| compound | symmetry | case | method | remark | result |
|---|---|---|---|---|---|
| gaseous CH2=CHCN | - | name: acrylonitrile | binary-encounter-Bethe (BEB) theory on G0W0 levels//ωB97X-D3(BJ) | this method missed its lab check | peak total electron-impact ionization cross section 7.95 Å² |
| interstitial N in amorphous HfO2 and amorphous SiO2 layers between TiN(001) electrodes, with O in excess by 1.7 per nm² | - | in the electrode's outer plane at interface 2 (with the amorphous SiO2), 8.6×10¹³ per cm² | r²SCAN | one site in one model; only its sign was checked against measurements | shift of the electron barrier (positive if the effective work function rises) 0.06 eV |
| In-Ga-Zn oxide (amorphous, 2:1:1 metal atomic ratio) | - | Ga atom (bonded to 4 O at 1.87 to 1.90 Å), defect-free quenched configuration #8 | r2SCAN with semicore states | such values missed their lab check; a learned potential made the glass | quadrupole coupling C_Q of ⁷¹Ga -14.1 MHz |
| the fifth transition state in the aqueous cleavage of the Si-O bond of Si(OH)F2-OSi(OH)3 (a cluster model of SiO2) by two HF | - | 3 further explicit waters, etchant at 1 mol/L, its parts already together, associative path; at this point: Si-O breaks | B3LYP-D4/C-PCM | - | Si-O distance (bond to the leaving group) 3.045 Å; magnitude of the imaginary frequency 45 cm-1 |
| splitting of adsorbed SiCl4 into adsorbed SiCl3 and one chlorine adatom on Si-terminated TaSi2(10-12) with silicon predeposited at an areal density of 11.8 atoms/nm² | - | surface cell area 1.53 nm² | r2SCAN+rVV10//rev-vdW-DF2 | the same calculation in rev-vdW-DF2 missed its lab check on clean surfaces' barriers; DFT didn't follow the whole path | activation barrier from the adsorbed reactant 0.67 eV; energy of the transition state relative to the gas-phase reactant 0.19 eV |
| the reaction HCOOH* → HCOO* + H* on Ru(10-15) precovered with 1.8 (Cp) per nm² | - | 1.69 nm² cell | rev-vdW-DF2 | this method missed its lab check on clean surfaces' barriers; any barrier to entering the layer is left out | energy of the transition state relative to the gas-phase reactant -0.86 eV |
| the gas-phase ligand exchange Co(CH2CHCH2)(CO)3 + AlH(CH3)2 → CoH(CO)3 + Al(CH2CHCH2)(CH3)2 | - | - | ωB97M-V//ωB97X-D3(BJ) (ωB97X-V for some structures) | - | Eckart tunneling factor at the highest transition state (100 °C) 1; Eckart tunneling factor at the highest transition state (200 °C) 1; Eckart tunneling factor at the highest transition state (300 °C) 1; Eckart tunneling factor at the highest transition state (400 °C) 1 |
| gaseous Hf(vinyl)4 | - | name: tetravinylhafnium | G0W0@ωB97X-D3(BJ)//ωB97X-D3(BJ) | not checked against measurements | binding energy of occupied level 7 (counted from the highest, with levels of like energy grouped) 15.6 eV; binding energy of occupied level 8 (counted from the highest, with levels of like energy grouped) 18.5 eV; binding energy of occupied level 9 (counted from the highest, with levels of like energy grouped) 18.6 eV; binding energy of occupied level 10 (counted from the highest, with levels of like energy grouped) 23.8 eV |
| reaction of TiHF3 with H2 to form TiH2F2 and HF in the gas phase | - | - | collision-limit rate theory on r2SCAN-D4//ωB97X-D3(BJ) | the same calculation in ωB97M-V missed its lab check on rates; no saddle was found, and the real rate may be far lower | log10 of an upper bound on the rate constant in cm³ molecule⁻¹ s⁻¹ (100 °C, high-pressure limit) -39.3; log10 of an upper bound on the rate constant in cm³ molecule⁻¹ s⁻¹ (200 °C, high-pressure limit) -32.6; log10 of an upper bound on the rate constant in cm³ molecule⁻¹ s⁻¹ (300 °C, high-pressure limit) -28.3; log10 of an upper bound on the rate constant in cm³ molecule⁻¹ s⁻¹ (400 °C, high-pressure limit) -25.3 |
| In-Ga-Zn oxide (amorphous, 10:1:1 metal atomic ratio) | - | In atom (with a share of the trapped electrons; neighbours O at 2.14, 2.15, 2.17 and 2.30 Å; nearest metal In at 3.00 Å; 1.72 Å from the defect) at an O vacancy (charge 0; the missing O was bonded to 4 In; nearest metals In at 1.7 Å, In at 2.0 Å, In at 2.5 Å, In at 2.9 Å and Zn at 3.7 Å) | HSE06 ΔSCF on r2SCAN geometries | not checked against measurements; a learned potential made the glass | core-level In 3d binding-energy shift (relative to its element's mean in the defect-free film) -0.15 eV |
| V_Si near the interface of HfO2/SiO2 on Si(110) | - | 0.6 Å into the Si from interface 4, the lower (110) face of Si against SiO2, at a site bonded to 1 O + 3 Si | HISS | one site in one model; a metastable level in HSE06; includes a wider rearrangement of the stack; not converged with the cell's size; the same calculation in HSE06 missed its lab check | transition level above valence band of Si (+2/+1) 0.41 eV |
| hydroxylated α-Al2O3(0001) surface bearing 15.3 bridging OH per nm² | - | reaction O-H* + Si(OMe)4 → O-Si(OMe)3* + MeOH (first ligand exchange), 1.37 nm² supercell | HSE06-D3(BJ)//r2SCAN+rVV10 | r2SCAN+rVV10 missed its lab check on barriers | activation barrier (from the adsorbed state) 0.77 eV; transition-state energy (relative to the separated reactants) -0.12 eV; reverse barrier (from the adsorbed products) 1.21 eV; overall barrier (largest rise from any state to a later one, desorption included) 0.77 eV |
| zinc monosulfide | F-43m | stretched along [100], otherwise unconstrained | r²SCAN | - | true tensile stress (at 30% tensile strain) 24.0 GPa |
| amorphous Ga2O3 | - | Ga atom (bonded to 5 O at 1.86 to 2.13 Å), defect-free quenched configuration #8 | r2SCAN with semicore states | such values missed their lab check; a learned potential made the glass | quadrupole coupling C_Q of ⁷¹Ga -20.5 MHz |
| gas-phase dissociative electron attachment e⁻ + GeMe3(NiPr2) → GeMe2(NiPr2)⁻ + CH3 | - | - | B2GP-PLYP-D3(BJ)//ωB97X-D3(BJ) | not checked against measurements | thermochemical threshold energy at 0 K 1.90 eV |
| Ru(0001)/a-SiO2/Ru(0001) MIM structure with 1.1 added oxygen atoms per nm² | - | O atom (bonded to 1 Si at 1.60 Å and 1 Ti at 1.82 Å with an angle of 155°; bonded to the added Ti; 3.8 Å into the amorphous SiO2 from the electrode's outer plane) at Ti on Si's site (2.6 Å into the amorphous SiO2 from the electrode's outer plane) in a stack | r2SCAN ΔSCF | atoms' shifts narrowly missed their lab check; one small model of the interface; the shift's zero is unsure by a few tenths of an eV | core-level O 1s binding-energy shift (relative to the mean line 3 to 5.5 Å from the metal in the amorphous SiO2 without the defect) -1.48 eV |
| interstitial H in amorphous In-Mg-Zn oxide (In:Mg:Zn = 3:1:2) | - | mean over sites | HISS | a learned potential made the glass; not checked against measurements | lowest single-hop barrier (charge +1, the proton moves to another O) 0.56 eV |
| one Cd atom on free-standing pristine monolayer 1T-TiS2 | - | - | rev-vdW-DF2 on r2SCAN+rVV10 geometries | not checked against measurements | barrier to pass through the sheet from where it lands 3.13 eV |
| reaction CoCp2(g) → Co(s) + 5/3 C6H6(g) | - | - | ωB97M-V with measured sublimation enthalpies | this method missed its lab check | reaction enthalpy at 298 K -2.13 eV |
| bare, distorted (100) surface of cubic TaN | - | surface Ta atom (bonded to 5 N, and to S of the adsorbate; 0.6 Å below the adsorbate-free surface's top heavy atom) beside intact adsorbed BuSH, adsorbed at a surface density of 0.65 × 10¹⁴ per cm² | r2SCAN+rVV10 | the thin slab distorts; the surface is metastable, as it has a lower form | shortest bond length Ta-N 2.19 Å; longest bond length Ta-N 2.33 Å; bond length Ta-S (to the adsorbate) 2.63 Å |
| RhSi | Pnma | Ar trapped at a vacancy of Rh, Ar next to 3 Rh and 5 Si, host Si displaced off the lattice sites, including the vacancy's formation, Ar taken from Ar gas, removed Rh referred to the pure element | PBEsol on rescaled r2SCAN geometries | not checked against measurements | solution energy (without zero-point energy) 8.30 eV; solution energy (with zero-point energy from r2SCAN) 8.34 eV |
| freestanding (100)-oriented film of rocksalt ZnO (Fm-3m, 8 cation layers thick) | - | 2×2 slab model with a 36 Å² cross section, 4 H2O added to each of its two faces | PBEsol on r2SCAN+rVV10 geometries | the same calculation in r2SCAN+rVV10 missed its lab check | surface energy (mean of both faces, relative to the crystal and free H2O at 0 K) -0.6 J/m²; energy change from the bare film (per H2O taken up, negative if favorable) -0.782 eV |
| molybdenum | Im-3m | Sc_Mo at a ⟨100⟩-type edge dislocation, b = ⟨100⟩, line direction ⟨011⟩, slip plane (011), defect spacing of 8.9 Å along the line | r2SCAN on PBEsol geometries | this method missed its lab check in other metals | binding energy to the dislocation (positive if they attract) 1.21 eV |
| rutile tin(IV) oxide | - | Rh-for-Sn substitution, charge +1, spin 1, about D2h symmetry, nucleus: Sn with 6 O at 2.05 to 2.13 Å, 3.73 Å from the atom with the most spin, mean of 4 alike | HSE | the isotropic part lacks core polarization | principal ¹¹⁹Sn hyperfine value (smallest in size) 13.0 MHz; principal ¹¹⁹Sn hyperfine value (middle in size) 13.5 MHz; principal ¹¹⁹Sn hyperfine value (largest in size) 14.5 MHz |